According to MS2, Mg₅Ag in P6̄2m, No. 189 has a computed E_gap of 0.00 eV.
At the HSE12s level, MoIr5 in Cmmm (at 12 GPa) shows a volume of 13.6 Å³/atom.